DFT results

Si₀.₅Ge₀.₅(100) with Si–OH and Ge–H on every dimer, alternating sides along the dimer row, surface Si atom (bonded to 2 Si and Ge, and to F of the adsorbate; 2.9 Å below the adsorbate-free surface's top heavy atom) beside reacted ClF3 (split into Cl (on Si) and 3 × F (on Si)), adsorption density 0.82 nm⁻² by PBEsol ΔSCF on r2SCAN+rVV10 geometries (remark: one random arrangement of the alloy; other products may be lower) → core-level Si 2p3/2 binding energy (from the vacuum level of the adsorbate-free surface, calibrated to one measured line) 104.69 eV, core-level Si 2p3/2 binding-energy shift (relative to the substrate's own line) 0.93 eV
β-Si₃N₄ (0001) surface without adsorbates, surface Si atom (bonded to 3 N, and to O of the adsorbate; 0.3 Å below the adsorbate-free surface's top heavy atom; Si-N 1.61 to 1.80 Å, Si-adsorbate O 1.71 Å) beside intact adsorbed CoCp(CO)2, adsorption density 0.67 nm⁻² by PBEsol ΔSCF on r2SCAN+rVV10 geometries (remark: its lab check passed, but had no case like this; the surface is metastable, as it has a lower form) → core-level Si 2p3/2 binding energy (from the vacuum level of the adsorbate-free surface, calibrated to one measured line) 106.71 eV, core-level Si 2p3/2 binding-energy shift (relative to the substrate's own line) -0.01 eV
hydroxylated monoclinic ZrO₂(1̄11) surface (4.5 bridging OH/nm²), Si atom (bonded to 3 H and Si, and to 2 O of the surface) of intact adsorbed Si2H6, adsorption density 0.75 nm⁻² by HSE06 ΔSCF on r2SCAN+rVV10 geometries (remark: its lab check passed, but had no case like this; a bond of the surface opens) → core-level Si 2p3/2 binding energy (from the vacuum level of the adsorbate-free surface, calibrated to one measured line) 105.05 eV
bare (001) surface of C54-TiSi₂, surface Si atom (bonded to Si and 4 Ti, and to Ti of the adsorbate; 0.1 Å below the adsorbate-free surface's top heavy atom; one of 2 alike) beside intact adsorbed TiBr4, adsorption density 0.64 nm⁻² by r2SCAN ΔSCF on r2SCAN+rVV10 geometries (remark: its lab check passed, but had no case like this; the thin slab distorts; the surface is metastable, as it has a lower form; partly dissociated, with a bond stretched by over 18%) → core-level Si 2p3/2 binding energy (from the Fermi level, calibrated to one measured line) 98.97 eV, core-level Si 2p3/2 binding-energy shift (relative to the substrate's own line) -0.01 eV, initial-state part of the Si 2p3/2 shift (relative to the substrate's own line) 0.00 eV, final-state (screening) part of the Si 2p3/2 shift (relative to the substrate's own line) -0.01 eV
pristine p(2×2)-reconstructed Si(100) with buckled dimers, surface Si atom (bonded to 3 Si, and to C of the adsorbate; 0.4 Å below the adsorbate-free surface's top heavy atom; one of 2 alike) beside the adsorbed product of the step MgCp2 → Mg(C5H5)* + C5H5*, adsorption density 0.85 nm⁻² by HSE06 ΔSCF on r2SCAN+rVV10 geometries (remark: its lab check passed, but had no case like this; the product may have lower forms) → core-level Si 2p3/2 binding energy (from the vacuum level of the adsorbate-free surface, calibrated to one measured line) 104.98 eV, core-level Si 2p3/2 binding-energy shift (relative to the substrate's own line) 0.69 eV
amorphous Ta2O5 with 4.7 OH per nm², Si atom (in Cl3Si; bonded to 3 Cl, and to O of the surface) of reacted SiCl4 (split into Cl3Si (on O) and Cl (with no bond to the surface)), coverage 0.79 per nm² by HSE06 ΔSCF on r2SCAN+rVV10 geometries (remark: its lab check passed, but had no case like this; one small patch, and a learned potential made the glass; the surface is metastable, as it has a lower form; other products may be lower) → core-level Si 2p3/2 binding energy (from the vacuum level of the adsorbate-free surface, calibrated to one measured line) 107.64 eV
pristine TiN(100), Si atom (bonded to 2 C and 2 Cl, and to N of the surface) of intact adsorbed SiMe2Cl2, adsorption density 0.86 nm⁻² by PBEsol ΔSCF on r2SCAN+rVV10 geometries (remark: its lab check passed, but had no case like this; partly dissociated, with a bond stretched by over 18%; at best metastable, as a reacted form is lower) → core-level Si 2p3/2 binding energy (from the Fermi level, calibrated to one measured line) 102.01 eV
bare, unpassivated NiSi(010) (space group No. 62, Pnma setting, b shortest), surface Si atom (bonded to 4 Ni and Si, and to Cl of the adsorbate; 0.1 Å above the adsorbate-free surface's top heavy atom; one of 2 alike) beside reacted WCl5 (split into Cl4W (on Ni and Si) and Cl (on Si)), adsorption density 0.89 nm⁻² by PBEsol ΔSCF on r2SCAN+rVV10 geometries (remark: its lab check passed, but had no case like this; the thin slab distorts; the surface is metastable, as it has a lower form; other products may be lower) → core-level Si 2p3/2 binding energy (from the Fermi level, calibrated to one measured line) 100.00 eV, core-level Si 2p3/2 binding-energy shift (relative to the substrate's own line) 0.23 eV
hydroxyl-free, siloxane-reconstructed α-quartz SiO₂(0001) surface, Si atom (in C3H9Si; bonded to 3 C, and to O of the surface) of the adsorbed product of the step SiMe3(NMe2) → SiMe3* + NMe2*, adsorption density 0.70 nm⁻² by PBEsol ΔSCF on r2SCAN+rVV10 geometries (remark: its lab check passed, but had no case like this; the product may have lower forms) → core-level Si 2p3/2 binding energy (from the vacuum level of the adsorbate-free surface, calibrated to one measured line) 106.42 eV, core-level Si 2p3/2 binding-energy shift (relative to the substrate's own line) -2.32 eV
bare monoclinic HfO2(001), Si atom (bonded to 4 O, and to O of the surface) of intact adsorbed Si(OEt)4, coverage 0.95 per nm² by r2SCAN ΔSCF on r2SCAN+rVV10 geometries (remark: its lab check passed, but had no case like this; the surface is metastable, as it has a lower form; partly dissociated, with a bond stretched by over 18%; at best metastable, as a reacted form is lower) → core-level Si 2p3/2 binding energy (from the vacuum level of the adsorbate-free surface, calibrated to one measured line) 108.10 eV
non-crystalline InGaZnO₄ carrying 6.9 OH per nm² of surface, Si atom (bonded to 2 H and 2 N, and to O of the surface) of intact adsorbed SiH2(NHtBu)2, adsorption density 0.43 nm⁻² by PBEsol ΔSCF on r2SCAN+rVV10 geometries (remark: its lab check passed, but had no case like this; one small patch, and a learned potential made the glass; the surface is metastable, as it has a lower form; a bond of the surface opens) → core-level Si 2p3/2 binding energy (from the vacuum level of the adsorbate-free surface, calibrated to one measured line) 105.38 eV
W(110), with half a layer of O in threefold hollows (2×1), Si atom (in C3H9Si; bonded to 3 C, and to O of the surface) of the adsorbed product of the step SiMe3(NMe2) → SiMe3* + NMe2*, coverage 0.88 per nm² by r2SCAN ΔSCF on r2SCAN+rVV10 geometries (remark: its lab check passed, but had no case like this; the product may have lower forms) → core-level Si 2p3/2 binding energy (from the Fermi level, calibrated to one measured line) 101.18 eV